Within r2SCAN, of the electrons alone, at long wavelengths, PrInO₃ (praseodymium indate) (Pnma) is found to have a refractive index of 2.106 and a birefringence of 0.050.
Na2CuP (Cmcm) was studied in r2SCAN, of the electrons alone, at long wavelengths, where its refractive index equals 2.965 and its birefringence equals 1.119.